DFT results

We ran r2SCAN+rVV10 on the reaction N-H* + N-GaMe2* → (N)2GaMe* + CH4 (later ligand exchange; following N-H* + GaMe3 → N-GaMe2* + CH4; the grafted Ga is bonded to one N and one NH2 of the surface) on GaN(10-10) surface terminated by one NH2 per top-layer Ga and one H per top-layer N (0.99 nm² cell) and found that its ΔZPE‡ is -0.13 eV.
When the reaction SiH2CH3* → SiH(CH3)* + H* (decomposition of an adsorbed fragment; the group's H moves to a surface Ge atom that is three or more bonds from its site, and its Si atom bonds to a surface Ge atom that is two bonds from its site) at the two atoms of one dimer (Ge-SiH2CH3 and Ge-H) on otherwise clean Si(001)-2×1, with its top layer of Ge (2.36 nm² cell) is calculated with r2SCAN+rVV10 (remark: the saddle may be that of another motion), the ΔZPE‡ is -0.06 eV.
We ran r2SCAN+rVV10 on the reaction O-H* + Si(nPr)Cl3 → O-Si(nPr)Cl2* + HCl (first ligand exchange) on amorphous SiO2 with 4.1 OH per nm² (1.45 nm² cell) (remark: one patch of a glass that a learned potential made) and found that its zero-point vibrational contribution to the activation energy out of the adsorbed precursor state is -0.02 eV, its ΔZPE of the transition state relative to the separated reactants is 0.00 eV, its ZPE contribution to the adsorption energy of the precursor state before reaction is 0.02 eV and its change in the reaction energy on including ZPE, for separated reactants going to separated products is -0.12 eV.
When the ligand transfer F* + SiCl4 → Cl* + SiFCl3, which hands Cl to the added Al atom (originally bonded to 5 F) on α-AlF3(01-12) plus one AlF3 unit (1.92 nm² cell) is calculated with r2SCAN+rVV10, the ZPE correction to E_a (from the adsorbed state) is -0.02 eV, the zero-point correction to the apparent activation barrier, measured from the separated reactants is 0.00 eV and the zero-point energy contribution to the adsorption energy prior to reaction is 0.03 eV.
When the etch step F2(g) → F (on a further Si) + F (on its neighbour Ge and a further Si), with the surface's Ge-Si parted (the first reaction of F2 near the Si-Ge back bond of (*Ge)2SiF2; once the site has reacted with 1 F2; Ge in place of two of the site's Si neighbours) on Si(100)-(2×1) passivated with one F per dimer atom (two per dimer) (1.18 nm² cell) is calculated with r2SCAN+rVV10 (remark: the saddle may be that of another motion), the ZPE correction to E_a (from the adsorbed state) is -0.01 eV and the zero-point correction to the apparent activation barrier, measured from the separated reactants is 0.01 eV.
When the etch step CF4(g) → CF3 (on 3 Ti) + F (on 3 Ti) (CF4 breaking its C-F bond) on clean Ti(0001) surface (1.19 nm² cell) is calculated with r2SCAN+rVV10 (remark: r2SCAN+rVV10's magnetism here may be an artefact), the ZPE correction to E_a (from the adsorbed state) is -0.06 eV, the zero-point correction to the apparent activation barrier, measured from the separated reactants is -0.06 eV, the zero-point energy contribution to the adsorption energy prior to reaction is 0.01 eV and the zero-point energy correction to the reaction energy, from separated reactants to product is -0.09 eV.
We ran r2SCAN+rVV10 on the etch step (*Ge)(*GeH)2GeH + HF(g) → (*Ge)(*GeH)GeHF + *GeH2 (HF breaking the Ge-Ge chain bond) on H-terminated Ge(110) (one H per surface Ge atom) (1.36 nm² cell) and found that its barrier ZPE correction (referenced to the adsorbed initial state) is -0.10 eV, its ZPE(TS) − ZPE(separated reactants) is -0.06 eV, its zero-point contribution to the adsorption energy of the reactant is 0.04 eV and its ZPE correction to the reaction energy (separated reactants → product) is 0.02 eV.
When the reaction SiH2Cl* → SiH2* + Cl* (decomposition of an adsorbed fragment; the group's Cl moves to a surface Si atom that is three or more bonds from its site, and its Si atom bonds to a surface Si atom that is two bonds from its site) at the two atoms of one dimer (Si-SiH2Cl and Si-Cl) on otherwise clean Si(001)-(2×1) with one subsurface P atom directly below the reaction site (2.36 nm² cell) is calculated with r2SCAN+rVV10, the ΔZPE‡ is -0.02 eV.
When the reaction GeH4(g) → GeH3* + H* (dissociative adsorption) at two neighbouring atoms of a step's edge (bare Si and bare Si) on stepped 4H-SiC(000-1) surface with bilayer steps, H-terminated except at the reaction site (2.62 nm² cell) is calculated with r2SCAN+rVV10 (remark: a structure isn't fully relaxed; its electronic state is in doubt), the zero-point vibrational contribution to the activation energy out of the adsorbed precursor state is -0.04 eV, the ΔZPE of the transition state relative to the separated reactants is -0.01 eV, the ZPE contribution to the adsorption energy of the precursor state before reaction is 0.03 eV and the zero-point energy correction to the reaction energy from the separated reactants to the product is 0.09 eV.
We ran r2SCAN+rVV10 on the etch step *Al + *OH + HBr(g) → *Al-Br + H2O(g) (HBr turning OH into H2O) on AlN(0001), with OH on three in four of the top Al atoms and H2O on the rest (1.00 nm² cell) (remark: other bonds change too; the polar slab has an unscreened field; the saddle covers only a later part of the step; the saddle may be that of another motion; the surface is metastable, as it has a lower form) and found that its zero-point correction to the activation barrier (from the start of the path) is 0.02 eV and its ZPE(TS) − ZPE(separated reactants) is 0.15 eV.
When the reaction (O)2Zr(NMe2)2* + H2O → (O)2Zr(NMe2)(OH)* + HNMe2 (co-reactant's ligand exchange; following O-H* + Zr(NMe2)4 → O-Zr(NMe2)3* + HNMe2 and then O-H* + O-Zr(NMe2)3* → (O)2Zr(NMe2)2* + HNMe2; the grafted Zr is bonded to four O of the surface) on m-ZrO2(-111) surface hydroxylated with 4.5 bridge-bonded OH per nm² (1.33 nm² cell) is calculated with r2SCAN+rVV10 (remark: the saddle covers only a later part of the step), the zero-point-energy correction to the energy barrier from the initial state of the path is -0.10 eV and the ΔZPE of the transition state relative to the separated reactants is -0.01 eV.
When the etch step SF6(g) → 3 F (each on 1 Ir) + SF3 (near the surface, with no covalent bond to it), where the SF3 is held as a cation (SF6 breaking its S-F bond) on clean Ir(111) surface (1.02 nm² cell) is calculated with r2SCAN+rVV10 (remark: a structure isn't fully relaxed), the ZPE correction to E_a (from the adsorbed state) is -0.15 eV and the zero-point correction to the apparent activation barrier, measured from the separated reactants is -0.15 eV.
When the reaction O-H* + O-AlCl2* → (O)2AlCl* + HCl (later ligand exchange; following O-H* + AlCl3 → O-AlCl2* + HCl; the grafted Al is bonded to one O and two OH of the surface) on hydroxylated α-Al2O3(0001), with 15.3 bridging OH per nm² (1.37 nm² cell) is calculated with r2SCAN+rVV10 (remark: the saddle covers only part of the step), the ΔZPE‡ is -0.10 eV.
When the reaction SiH4(g) → SiH3* + H* (dissociative adsorption; SiH3 goes to the As atom and H to the Ga atom) at two bonded surface atoms (bare Ga and bare As) on bare GaAs(110) (1.35 nm² cell) is calculated with r2SCAN+rVV10, the zero-point vibrational contribution to the activation energy out of the adsorbed precursor state is -0.03 eV, the ΔZPE of the transition state relative to the separated reactants is 0.01 eV, the ZPE contribution to the adsorption energy of the precursor state before reaction is 0.04 eV and the zero-point energy correction to the reaction energy from the separated reactants to the product is 0.02 eV.
We ran r2SCAN+rVV10 on the reaction Cl* + H* → HCl(g) (recombinative desorption) at the two atoms of one dimer (Si-Cl and Si-H) on H-terminated Si(001)-(2×1) apart from the reaction site, with one subsurface Ga atom directly below the reaction site (2.36 nm² cell) and found that its ΔZPE‡ is -0.11 eV and its zero-point vibrational energy (ZPVE) correction to the reaction energy for forming the separated products is -0.06 eV.
We ran r2SCAN+rVV10 on the reaction WF6 → WF5* + F* (dissociative adsorption) on (2×2)-O/Ru(0001) with 1/4 ML of O at hcp sites (1.01 nm² cell) (remark: the saddle covers only part of the step) and found that its zero-point correction to the activation barrier (from an intermediate) is 0.00 eV and its ΔZPE of the transition state relative to the separated reactants is -0.01 eV.
When the ligand transfer F* + BCl3 → Cl* + BFCl2, which hands Cl to a top Hf atom (originally bonded to 5 F and 1 O) on amorphous HfO2 (6.7 F nm⁻²) (1.19 nm² cell) is calculated with r2SCAN+rVV10 (remark: one patch of a glass that a learned potential made; the surface is metastable, as it has a lower form), the ZPE correction to E_a (from the adsorbed state) is -0.04 eV, the zero-point correction to the apparent activation barrier, measured from the separated reactants is 0.01 eV, the zero-point energy contribution to the adsorption energy prior to reaction is 0.04 eV and the zero-point correction to ΔE_r, non-interacting reactants to non-interacting products is 0.02 eV.
We ran r2SCAN+rVV10 on the reaction SiMe3(NMe2) → SiMe3* + NMe2* (dissociative adsorption) on bare Cu(100) (1.01 nm² cell) and found that its zero-point vibrational contribution to the activation energy out of the adsorbed precursor state is -0.05 eV, its ΔZPE of the transition state relative to the separated reactants is -0.07 eV, its ZPE contribution to the adsorption energy of the precursor state before reaction is -0.02 eV and its zero-point energy correction to the reaction energy from the separated reactants to the product is -0.05 eV.
When the reaction N-H* + N-Si(SiCl3)Cl2* → (N)2Si(SiCl3)Cl* + HCl (later ligand exchange; following N-H* + Si2Cl6 → N-Si(SiCl3)Cl2* + HCl; the grafted Si is bonded to one NH of the surface; SiCl3 = trichlorosilyl) on (0001) surface of β-Si3N4 covered by 6.0 NH2 and 6.0 NH per nm² (1.50 nm² cell) is calculated with r2SCAN+rVV10 (remark: the saddle may be that of another motion), the ΔZPE‡ is -0.12 eV.
When the etch step *TiF + HF(g) → *TiF-F + H (on 1 O) (HF splitting its H-F bond; once the site has reacted with 1 HF) on clean TiO2-terminated (001) surface of tetragonal SrTiO3 (1.21 nm² cell) is calculated with r2SCAN+rVV10, the ZPE correction to E_a (from the adsorbed state) is -0.01 eV, the zero-point correction to the apparent activation barrier, measured from the separated reactants is 0.05 eV and the zero-point energy contribution to the adsorption energy prior to reaction is 0.06 eV.
We ran r2SCAN+rVV10 on the reaction (O)2GaEt* + H2O → (O)2Ga(OH)* + C2H6 (co-reactant's ligand exchange; following O-H* + GaEt3 → O-GaEt2* + C2H6 and then O-H* + O-GaEt2* → (O)2GaEt* + C2H6; the grafted Ga is bonded to two O and two OH of the surface) on hydroxylated (010) surface of β-Ga2O3 with terminal and bridging OH densities of 5.8 and 5.8 nm⁻², respectively (1.37 nm² cell) and found that its zero-point vibrational contribution to the activation energy out of the adsorbed precursor state is -0.13 eV, its ΔZPE of the transition state relative to the separated reactants is 0.00 eV, its ZPE contribution to the adsorption energy of the precursor state before reaction is 0.13 eV and its change in the reaction energy on including ZPE, for separated reactants going to separated products is 0.06 eV.
When the etch step *NH + HF(g) → F (on 1 Ti) + *NH-H (HF splitting its H-F bond; once the site has reacted with 1 HF) on bare TiN(100) surface (1.16 nm² cell) is calculated with r2SCAN+rVV10, the ZPE correction to E_a (from the adsorbed state) is -0.03 eV, the zero-point correction to the apparent activation barrier, measured from the separated reactants is 0.00 eV, the zero-point energy contribution to the adsorption energy prior to reaction is 0.03 eV and the zero-point energy correction to the reaction energy, from separated reactants to product is 0.12 eV.